Calculated properties

unsupported 12-cation-layer (011) slab cleaved from ferroelectric o-ZrO2 (Pca21), polar axis c, with 1 × (F⁻ added on the positive face and O replaced by F on the negative face) per 38 Å² cell by PBEsol on r2SCAN+rVV10 geometries (remark: not checked against measurements) -> surface energy per unit area (mean of both faces, relative to the crystal and free HF and H2O at 0 K) 0.85 J/m², E_rel w.r.t. bulk monoclinic P21/c, HF(g) and H2O(g) at 0 K 219.3 meV per cation, energy of the parent bulk crystal relative to the bulk monoclinic (P21/c) phase 52.3 meV per cation, difference in vacuum energy level, positively poled face minus negatively poled face 1.92 eV
a-InGaZnO4 (cooling rate 270 K/ps), O atom (bonded to 2 In and 2 Zn at 1.98 to 2.13 Å), defect-free, quenched sample 4 by HSE06 on r2SCAN geometries (remark: such values missed their lab check; a learned potential made the glass) -> ¹⁷O QCC (C_Q) -1.20 MHz
(101) face of alpha-cristobalite SiO2 carrying 4.9 hydroxyls per square nanometre as single silanols, Zr atom (in Cl2H2NZr; bonded to N and 2 Cl, and to 2 O of the surface) of the adsorbed product of the step O-ZrCl3* + NH3 → O-ZrCl2(NH2)* + HCl (earlier: ZrCl4 binds at O-H and loses Cl as HCl), coverage 0.61 per nm² by r2SCAN+rVV10 (remark: the product may have lower forms) -> Zr–N bond length 2.07 angstrom, Zr-Cl bond length (min) 2.35 angstrom, longest Zr–Cl bond 2.42 angstrom, minimum Zr–O bond distance to the substrate 1.94 angstrom, d_max(Zr–O) to the surface 2.41 angstrom, height relative to the topmost heavy atom of the surface before adsorption 1.3 angstrom
otherwise clean Si(001) surface in its 2×1 reconstruction under −1.5% in-plane strain, reaction GeH3* → GeH2* + H* (decomposition of an adsorbed fragment; the group's H moves to a surface Si atom that is three or more bonds from its site, and its Ge atom bonds to a surface Si atom that is bonded to its site) at the two atoms of one dimer (Si-GeH3 and Si-H), 2.29 nm² cell by transition-state theory on rev-vdW-DF2//r2SCAN+rVV10 (remark: r2SCAN+rVV10 missed its lab check on barriers; a bare dimer is flat rather than buckled in some state; a lower path may exist; its electronic state is in doubt; other bonds change too; the path was followed in a higher electronic state) -> log10 of the rate constant in s⁻¹ at 400 °C 6.7, log10 of the rate constant in s⁻¹ at 600 °C 8.0, log10 of the rate constant in s⁻¹ at 800 °C 8.8, log10 of the rate constant in s⁻¹ at 1000 °C 9.4
Cr–Sr pair (neutral atoms, isolated), lowest electronic state found, relative to the separate atoms by scalar-relativistic ωB97M-V (remark: not checked against measurements) -> interatomic potential at 0.25 Å 9488.1 eV, interatomic potential at 0.3 Å 6275.7 eV, interatomic potential at 0.35 Å 4246.0 eV, interatomic potential at 0.4 Å 2912.7 eV, interatomic potential at 0.45 Å 2076.7 eV, interatomic potential at 0.5 Å 1528.7 eV
clean Mo(110) surface, Cl atom (in ClMoO; bonded to Mo, and to Mo of the surface) of reacted MoOCl4 (split into ClMoO (on Mo) and 3 × Cl (on Mo)), coverage 0.89 per nm² by RPBE ΔSCF on r2SCAN+rVV10 geometries (remark: its lab check passed, but had no case like this; other products may be lower) -> BE(Cl 2p3/2) relative to the Fermi edge with single-line experimental calibration 198.89 eV
amorphous HfO2 with 6.7 OH/nm², reaction O-H* + Hf(NMe2)4 → O-Hf(NMe2)3* + HNMe2 (Hf(NMe2)4 = tetrakis(dimethylamido)hafnium) at a full inhibitor layer of benzenethiol (bound by PhSH + OH* → C6H5S* + H2O; 4.2 per nm²), less one molecule per cell,, 1.19 nm² cell by HSE06-D3(BJ)//r2SCAN+rVV10 (remark: not checked against measurements; a surface atom is drawn up, over an unknown barrier; from a constrained structure, not a true saddle; one patch of a glass that a learned potential made) -> apparent activation energy relative to the separated reactants 0.57 eV, ΔE‡ (from the adsorbed state) 1.54 eV, inhibitor-induced shift in transition-state energy (inhibited minus uninhibited surface, each at its best site) 2.63 eV
gas-phase reaction Al(N(CH3)2)2(MeCp) → Al(N(CH3)2)(MeCp) + N(CH3)2 by RPBE//PBE0-D3(BJ) (remark: not checked against measurements) -> ΔH_rxn at 298 K 266.9 kJ mol⁻¹
AlH(CH3O)* → AlH* + CH3O* on Al-terminated Al3Ta(110) by r2SCAN+rVV10//rev-vdW-DF2 (remark: the same calculation in rev-vdW-DF2 missed its lab check; the saddle has no imaginary mode on a rigid slab; the top lies below the separated reactants or products) -> activation barrier relative to the adsorbed reactant 0.60 eV
reaction Ru(cymene)(chd)* → Ru(chd)* + cymene* on Ru(0001) precovered with 0.6 cymene per nm², 1.59 nm² cell, chd: 1,3-cyclohexadiene, cymene: p-cymene by RPBE//rev-vdW-DF2 (remark: the barrier may be too high, as the path starts above the reactants' lowest state; the clean surface's value is doubtful) -> transition-state energy relative to that on the clean surface, both referenced to the gas phase 0.31 eV
clean W(110) surface, bis(cyclopentadienyl)dihydridomolybdenum adsorbed on a full inhibitor layer of aniline (bound by aniline → C6H6N* + ½ H2; 2.0 per nm²), 1.48 nm² cell by transition-state theory on rev-vdW-DF2//r2SCAN+rVV10 (remark: not checked against measurements; with estimated vibrations) -> Arrhenius activation energy of molecular desorption at 250 °C 1.22 eV, log10 of the first-order rate constant for molecular desorption in s⁻¹ at 150 °C 3.3, log10 of the first-order rate constant for molecular desorption in s⁻¹ at 250 °C 6.1, log10 of the first-order rate constant for molecular desorption in s⁻¹ at 350 °C 8.0
Al,Ga-codoped polar orthorhombic (Pca2_1) ZrO2 with Al on 6.25% and Ga on 6.25% of the cation sites and compensating vacancies on 3.12% of the O sites, stress-free, one quasi-random Zr28Al2Ga2O62 cell, uniform polarization reversal with oxygen crossing the cation planes, through Pbcm by LDA (remark: not checked against measurements; the polar phase is strongly distorted; includes an atom's hop to another site) -> energy barrier to polarisation reversal, ΔEb 132.1 meV per formula unit, energy difference between the reversed and initial states at fixed dopant positions 23.3 meV per formula unit, switched charge density along c divided by two (Ps) 78.5 μC/cm²
α-AlF3(01-12) at its sixfold site, ligand transfer F* + Si(CH3)4 → CH3* + SiF(CH3)3, which hands CH3 to a top Al atom (originally bonded to 6 F), 1.92 nm² cell by ωB97M-V//r2SCAN+rVV10 (remark: not checked against measurements) -> reactant adsorption energy before reaction (negative means binding) -0.89 eV, energy of reaction from the isolated reactants to the adsorbed products, without desorption 0.13 eV, reaction energy from the separated reactants to the separated products, in the surface's lowest form found 0.42 eV
the reaction Al(N(CH3)2)(Cp)* → Al(N(CH3)2)* + (Cp)* on Al-terminated RuAl(100) by rev-vdW-DF2 -> length of the breaking Al-C bond in the transition state 2.51 angstrom, ν_imag of the transition state (magnitude, slab frozen) 57 cm-1, q_Bader(ads) at the TS -0.85 e, zero-point vibrational energy correction to the forward reaction barrier -0.05 eV
perovskite SrTiO3 with 1 In for Ti and 1 F for O in 4 formula units, lowest arrangement found, stress-free, space group P1, pseudocubic axes a ≤ b ≤ c, single domain at 0 K and fixed strain by r2SCAN+rVV10 with its own Born charges and ε∞ (remark: this method missed its lab check; a very soft mode makes the permittivity uncertain along one axis; the cell is polar, so this may be a frozen ferroelectric's response; omits the quantum motion that keeps real SrTiO3 non-polar) -> static k-value in the a direction 104, static dielectric constant along b 50.4, static permittivity εc 42.6
amorphous Al2O3 with 7.2 OH/nm², reaction [CH3O3S]* + MoCl5 → Cl* + [CH3O3S]MoCl4 at a full inhibitor layer of methanesulfonic acid (bound by MeSO3H + OH* → CH3SO3* + H2O; 3.6 per nm²), less one molecule per cell,, 1.11 nm² cell, gas at 10 Pa by transition-state theory on rev-vdW-DF2//r2SCAN+rVV10 (remark: not checked against measurements; from a constrained structure, not a true saddle; in the adsorbed product the ligand only bridges to the surface; one patch of a glass that a learned potential made; the slab has a lower form; with estimated vibrations) -> base-10 logarithm of the per-site net rate in s⁻¹ at 250 °C, assuming no competing reactions -0.7, base-10 logarithm of the per-site net rate in s⁻¹ at 400 °C, assuming no competing reactions -0.5, base-10 logarithm of the per-site net rate in s⁻¹ at 550 °C, assuming no competing reactions -0.4